DFT results

formula & space group & case & method & remark & result \\
\hline
amorphous MoO$_{3}$ with 4.1 × 10¹⁴ OH/cm² (model of Mo native oxide) & - & reaction MoCl5 → MoCl4* + Cl* at a full inhibitor layer of butanethiol (bound by BuSH + OH* → C4H9S* + H2O; 4.1 per nm²), less one molecule per cell,, 1.46 nm² cell, gas at 10 Pa & transition-state theory on r2SCAN+rVV10 & not checked against measurements; a structure isn't fully relaxed; from a constrained structure, not a true saddle; may be too low, as electrons probably enter the slab's coarsely sampled conduction band; one patch of a glass that a learned potential made; with estimated vibrations & log10 A (s⁻¹), reaction from the adsorbed state, 400 °C 13.6; log10 of the rate constant from the adsorbed state in s⁻¹ at 400 °C 6.6 \\
NiAl & Pm-3m & free-standing 0.61 nm thick (110) film, 3 atomic layers, with 8.6 Cl atoms/nm² adsorbed in an ordered layer on the top face & PBEsol on rescaled r2SCAN geometries & not checked against measurements; the adsorbed atoms are so close that they probably repel and overlap & adsorption energy per Cl atom relative to ½ Cl$_{2}$ (negative = bound, no ZPE) -1.77 eV \\
WHO2Cl* + H* → WO2Cl* + H2* step on the (110) surface of W & - & - & rev-vdW-DF2 & this method puts whole depositions too far uphill & ΔE$_{rxn}$ (species adsorbed separately) 0.57 eV \\
gas-phase dissociative ionization e⁻ + SnMe3(NH2) → SnMe2(NH2) + CH3⁺ + 2 e⁻ & - & - & r2SCAN-D4//ωB97X-D3(BJ) & not checked against measurements & thermochemical onset at 0 K 12.69 eV \\
H2 adsorbed on bare Ir(111) & - & coverage 0.98 per nm², reacted: split into 2 × H (on Ir), 1 H-H bond opened & r2SCAN+rVV10 & this method missed its lab check; other products may be lower & reactive chemisorption energy, gas-phase reference (negative = exothermic) -0.97 eV \\
free pair of neutral manganese and mercury atoms & - & lowest electronic state found, spin-unrestricted & scalar-relativistic r2SCAN & - & twice the total spin projection (2S_z) at 2.8 Å 5 \\
a-In-Zn-O (cation ratio In:Zn = 1:2) & - & O atom (neighbours Zn at 2.11 Å (which has 4 O), In at 2.17 Å (4 O), In at 2.31 Å (6 O), In at 2.35 Å (6 O), In at 2.54 Å (4 O); 2.87 Å from the defect) at an O vacancy (charge +1; the missing O was bonded to 4 In; nearest metals In at 1.9 Å, In at 2.0 Å, In at 2.5 Å, Zn at 2.9 Å and In at 3.0 Å) & LAK on r2SCAN geometries & not checked against measurements; a learned potential made the glass; it may ionize in a larger cell; this form is never the stable one in HSE06 & ¹⁷O Fermi contact term -92.0 MHz; principal ¹⁷O HFCC (smallest in magnitude) -75.0 MHz; ¹⁷O hyperfine principal value (intermediate in magnitude) -75.0 MHz; largest-magnitude principal value of the ¹⁷O hyperfine tensor -128 MHz \\
TS of the Rh(CO)$_{2}$ + HCl abstraction channel in the gas-phase reaction of H atoms with RhCl(CO)$_{2}$ & - & doublet path & ωB97X-D3(BJ) & - & abs(ν$_{imag}$) 250 1/cm; total Hirshfeld charge of the reactant 1 fragment -0.12 e; net spin population (α − β) on the first reactant moiety 1.00 \\
CH$_{2}$CCH_ads on molybdenum (321) & - & - & rev-vdW-DF2 & this method missed its lab check & reaction energy of formation from gaseous CH$_{4}$ and gaseous H$_{2}$ 1.66 eV \\
bare Si(100), with buckled dimers (p(2×2)) & - & one impact of a neutral 50 eV Ar atom, incident at 75° from the normal, on a line that passes 1.56 Å from Si at the top and 1.55 Å from Si 0.7 Å below the top, slab at 0 K & r2SCAN molecular dynamics & not checked against measurements; one trajectory, not a mean & KE of reflected Ar 43.87 eV; percentage of initial kinetic energy retained by the reflected argon 87.7 %; exit angle of the scattered Ar from the surface normal 77 °; scattering angle θ of reflected argon (from the direction of incidence) 29 ° \\
bare, unpassivated ($\bar{1}$11) surface of the monoclinic polymorph of HfO$_{2}$ & - & Cl atom (bonded to Hf) of intact adsorbed HfCl4, coverage 0.76 per nm² & r2SCAN on r2SCAN+rVV10 geometries & partly dissociated, with a bond stretched by over 18% & Bader charge on Cl in the ground state -0.61 e; Bader atomic charge q(Cl) in the core-hole final state, hole charge counted 0.11 e; number of electrons gained by the adsorbate on core-hole formation from Bader analysis, which overestimates the charge transfer 0.25 \\
hexagonal lanthanum oxide & - & substitutional Br on the O site, on the 1a site with 6 La + 6 O neighbours at a mean 2.94 Å & hybrid DFT (HSE06) & r2SCAN misplaces the host's 4f levels; a less sure level; may be too shallow; the host's gap may be too narrow; this method missed its lab check & charge-state transition level (+/0) referenced to the VBM 4.82 eV; charge-state transition level (+/0) under the CBM 0.45 eV \\